Computed values

At the r2SCAN+rVV10 level, a free-standing (011) film of 8 cation layers cut from polar orthorhombic (Pca21) Hf0.5Zr0.5O2 (polar axis c, Hf and Zr in alternate planes, with 3 H2O taken up on each face per 37 Å² cell) (remark: not checked against measurements) shows an interlayer spacing between cation layers 1 and 2 (numbered from the positively polarized surface) of 1.635 Å, an interlayer spacing between cation layers 2 and 3 (numbered from the positively polarized surface) of 1.852 Å, an interlayer spacing between cation layers 3 and 4 (numbered from the positively polarized surface) of 1.785 Å, an interlayer spacing between cation layers 4 and 5 (numbered from the positively polarized surface) of 1.820 Å, an interlayer spacing between cation layers 5 and 6 (numbered from the positively polarized surface) of 1.779 Å and an interlayer spacing between cation layers 6 and 7 (numbered from the positively polarized surface) of 1.775 Å. At the LDA level, wurtzite-type Al₀.₇₅Sc₀.₂₅N with calcium substituted on 2.08% and zirconium on 2.08% of the cation sites (single-domain, fully relaxed Al₃₄Sc₁₂ZrCaN₄₈ supercell, one special quasi-random structure) (remark: not checked against measurements) shows an e33 of 2.48 C/m2, an e31 of -0.76 C/m2, an e15 of -0.32 C/m2 and a piezoelectric stress constant e31,f of a clamped thin film of -2.27 C/m2. According to PBE0-D3(BJ)//ωB97X-D3(BJ), the gas-phase dissociation MoHCl2 → MoCl2 + H (remark: not checked against measurements) has a BDE(0 K) of 2.38 eV. At the r2SCAN level, interstitial Ag in amorphous Ru₅₀Ta₅₀ (relaxed from the largest voids, site-averaged) (remark: a learned potential made the glass) shows a net Bader charge on Ag at the saddle point of the lowest-barrier jump of -0.59 e, an Ag Bader volume in the transition state for the lowest-barrier migration hop of 17.4 Å³, a magnetic moment of Ag at the easiest hop's saddle of 0.0 μB and a nearest-neighbor distance of Ag at the saddle point of the lowest-barrier hop of 2.54 Å. According to LDA on rescaled PBEsol geometries, the (7 7 1̄) facet of Ag (Fm3̄m, cubic) (vicinal to (110), no surface reconstruction) (remark: not checked against measurements) has a surface energy γ of 1.35 J/m^2. At the transition-state theory with Eckart tunneling on ωB97M-V//ωB97X-D3(BJ) level, the gas-phase oxidative addition Rh(C2H4)2(acac) + NH3 → RhH(C2H4)2(acac)(NH2) (acac: acetylacetonate) (remark: this method missed its lab check on rates; may be far slower at low pressure) shows a log10 P_rxn (per collision, T = 100 °C, high-pressure limit) of -26.2, a log10 P_rxn (per collision, T = 200 °C, high-pressure limit) of -21.5, a log10 P_rxn (per collision, T = 300 °C, high-pressure limit) of -18.4 and a log10 P_rxn (per collision, T = 400 °C, high-pressure limit) of -16.2. At the r2SCAN+rVV10 level, the reaction [C6H18NSi2]* + MoO2Cl2 → Cl* + [C6H18NSi2]MoO2Cl* at a full inhibitor layer of hexamethyldisilazane (bound by SiMe3(NHSiMe3) → Si2C6H18N* + ½ H2; 1.7 per nm²) on bare TiN(100) (1.78 nm² cell) (remark: not checked against measurements; its electronic state is in doubt) shows an E(separated products) − E(separated reactants) of -0.17 eV. At the HSE06-D3(BJ)//r2SCAN+rVV10 level, the reaction N-H* + Hf(NMe2)4 → N-Hf(NMe2)3* + HNMe2 (first ligand exchange) on AlN(101̄0) with NH₂ on every surface Al and H on every surface N, one per atom (0.93 nm² slab cell) (remark: not checked against measurements) shows an adsorption energy before reaction (negative if bound) of -1.14 eV, an E(separated products) − E(separated reactants) of -0.95 eV, a reaction energy at the most stable site found, from separated reactants to separated products of -1.07 eV, an energy change from separated reactants to products still adsorbed on the surface of -1.25 eV and an energy required to desorb the gaseous product of 0.30 eV. At the r2SCAN level, an O atom (bonded to 2 In, 1 Ga and 1 Zn; 3.27 Å from the defect) at interstitial H (charge -1; as a hydroxyl; nearest metals Ga at 2.6 Å, Ga at 2.6 Å, Zn at 3.1 Å, Zn at 3.1 Å and Zn at 3.2 Å) in a-InGaZnO₄ cooled at a rate of 3 × 10¹² K/s (remark: not checked against measurements; a learned potential made the glass; metals trap two of the electrons, and in HSE06 such forms are almost never as stable as charge +1; includes a lasting rearrangement of the glass; without the cell's charged background, about 0.2 eV higher per unit of positive charge; with the core hole its sign may differ) shows a ΔEB(O 1s, initial state) with respect to the pristine-film O average of -0.39 eV and an initial-state O 1s core-level binding energy shift relative to the same atom in the defect-free structure of 0.02 eV. At the r2SCAN+rVV10 level, interstitial Ti in zinc-blende GaSb (F-43m) (remark: the spin is unsure; a lower state may be missing) shows an unpaired-spin count for q = +2 of 2, an unpaired-spin count for q = +1 of 3, an on-site magnetic moment of Ti in the +2 charge state, integrated over the PAW sphere of 1.46 μB and an on-site magnetic moment of Ti in the +1 charge state, integrated over the PAW sphere of 1.76 μB. At the DD-PBE0 on r2SCAN+rVV10 geometries level, a TiO₂/HfO₂ superlattice (anatase structure, (001) orientation) (period: 2 + 2 cation planes, stress: zero, space group: P21/m) (remark: not checked against measurements) shows a calculated E_gap of 4.32 eV. According to optB88-vdW//r2SCAN+rVV10, the reaction Hf(NMe2)4 → Hf(NMe2)3* + NMe2* (Hf(NMe2)4 = tetrakis(dimethylamido)hafnium) at a full inhibitor layer of thiophene (bound by thiophene → C4H4S*; 2.5 per nm²) on Ru (0001), bare (lateral cell area: 1.57 nm²) (remark: not checked against measurements; from a constrained structure, not a true saddle) has a transition-state energy referenced to the reactants at infinite separation of 1.54 eV, a ΔE‡ (from the adsorbed state) of 2.63 eV and a ΔETS, inhibited minus uninhibited surface, each at its best site of 4.10 eV. At the ωB97X-D3(BJ) level, gaseous MoO2Cl⁻ (triplet, anion of: chlorodioxomolybdenum) (remark: a ground state's spin is unsure) shows a central atom–ligand distance d(Mo–O) of 1.722 Å, a Mo–Cl interatomic distance of 2.392 Å, a Cl–Mo–O interatomic angle of 118 degrees and an O–Mo–O angle of 124 degrees. At the binary-encounter-Bethe (BEB) theory on Hartree-Fock orbitals with an ωB97M-V threshold level, gaseous SbHMe2 (name: hydridodimethylantimony) (remark: not checked against measurements) shows a total electron-impact ionization cross section at 10 eV of 0.357 Å², a total electron-impact ionization cross section at 12 eV of 1.01 Å², a total electron-impact ionization cross section at 15 eV of 2.36 Å², a total electron-impact ionization cross section at 20 eV of 5.03 Å², a total electron-impact ionization cross section at 30 eV of 8.52 Å² and a total electron-impact ionization cross section at 50 eV of 10.9 Å². According to r2SCAN, Ru at the coincidence-site interface joining Cu(001) to TiN(001) (areal solute density 1/0.83 nm⁻², commensurate 13:9 surface cells, θ = 33.7°, ε(TiN) = 1.5%, 1.5%) (remark: not checked against measurements; an idealized interface, with no sites tried inside the TiN) has a ΔE_seg (free surface) for a solute moving from a bulk Cu substitutional site onto the Cu fracture surface, negative if bound of 0.38 eV. At the r2SCAN+rVV10//rev-vdW-DF2 level, Rh(acac)3 adsorbed on Rh(111) precovered with 3.8 CO per nm² (1.57 nm² cell, acac: acetylacetonate) (remark: the same calculation in rev-vdW-DF2 missed its lab check on clean surfaces; the slab's lower magnetic state isn't used) shows a surface binding energy of the adsorbate, Eb (negative if bound) of -3.87 eV and a ΔE_ads relative to the clean surface (positive = weaker adsorption) of -0.59 eV. At the HSE06 on r2SCAN geometries level, an O atom (bonded to 2 In, 1 Ga and 1 Zn at 1.88 to 2.23 Å) in amorphous phase of In-Ga-Zn-O with 2:1:2 cation stoichiometry (melt-quench model no. 1, without defects) (remark: such values missed their lab check; a learned potential made the glass; the sign means little, as η is near 1) shows a ¹⁷O quadrupolar coupling constant C_Q of 3.15 MHz. According to ωB97M-V/C-PCM//B3LYP-D4 with no outer waters, the aqueous half-reaction [MoOCl2(OH)2(H2O)]⁻ + H⁺ + e⁻ ⇌ [MoCl2(OH)3(H2O)]⁻ (remark: the same calculation in ωB97M-V/SMD missed its lab check) has an E° vs SHE of -0.04 V. At the optB88-vdW//rev-vdW-DF2 level, MoO₂I* → MoO₂* + I* on the Si-terminated Mo₃Si(110) surface (remark: the same calculation in rev-vdW-DF2 missed its lab check; the saddle is mainly another motion than the bond's breaking) shows a forward barrier Ea,fwd, referenced to the adsorbed reactant of 0.43 eV. According to r2SCAN, GaAs (F-43m) with Zn on 3.12% of the Ga sites (6.9×10²⁰ cm⁻³) (periodic array of neutral dopants, at the undoped r2SCAN lattice) (remark: the same calculation in HSE06 missed its lab check) has a spin-orbit correction to the optical mass of the rigid-band host at equal hole concentration of 23 %. At the r2SCAN-D4/SMD//B3LYP-D4 level, Zr silicate Zr-O bond cleavage by HCl (Zr(OH)₃-OSi(OH)₃ cluster, water as solvent) (via initial addition of the incoming ligand to the metal, 1 M etchant as a preformed complex, 3 added explicit waters) (remark: this method missed its lab check; includes the metal's uptake of water; the metal may hold too few waters; forms with a further bridge, which can be much lower, were left out) shows a free energy of the pre-reaction complex with respect to the isolated reactants at 25 °C of -71.8 kJ mol⁻¹, a free energy of the Zr–Cl bond-forming transition state TS1 relative to the isolated reactants at 25 °C of -36.6 kJ mol⁻¹, a G_rel of the 1st intermediate (intact bond, new metal-bound group other than H2O, T = 25 °C, referenced to separated reactants) of -67.0 kJ mol⁻¹, a Gibbs free energy of the second transition state (H transfer) relative to the separated reactants at 25 °C of -37.7 kJ mol⁻¹, a relative Gibbs energy ΔG of INT2 (bond uncleaved, incoming non-water group bound to the metal, 25 °C, separated reactants as zero) of -31.6 kJ mol⁻¹ and a free energy of the product complex with respect to the isolated reactants at 25 °C of -44.1 kJ mol⁻¹. According to r2SCAN+rVV10, single Cu atom on a freestanding h-BN sheet, one layer thick, with a divacancy (remark: this method missed its lab check) has an adsorption energy at the most stable site, relative to the isolated atom (positive = bound) of 6.80 eV, an energy of the Cu atom at its global minimum site, bulk Cu as reference of -2.66 eV and a most favorable site energy, adatom on the perfect sheet as reference of -6.22 eV. According to RPBE//rev-vdW-DF2, the reaction SiH2I* → SiH2* + I* on Ni/Si-terminated NiSi(111) (remark: not checked against measurements) has a reaction energy relative to isolated adsorbed species, without coadsorbate interactions of -0.54 eV. According to r2SCAN-D4/SMD//B3LYP-D4 with no outer waters, the aqueous equilibrium [GeF3]⁻ + F⁻ ⇌ [GeF4]²⁻ (remark: the same calculation in ωB97M-V/SMD missed its lab check; the method's mean absolute error on like measurements is 8.8 log units) has a lg K for complex formation at 25 °C of -1.8.